monoclinic Nb2Pt2S7Br [Cm], far pair | HISS (remark: doubtful: the average over energy may be far from the value at the Fermi level itself, and can even change the other way) | DOS within ~0.4 eV of EF 0.235 states/eV per atom
tetragonal BaIr2As2 (100) surface [I4/mmm], 6.1 Å film | HISS+SOC | electron work function 4.0 eV
IrAsTe [Pmn21] | PBEsol | bulk modulus 148 GPa
orthorhombic W2Si (010) surface [Fddd], 6.3 Å film | PBEsol | DOS within ~0.2 eV of EF 0.798 states/eV per atom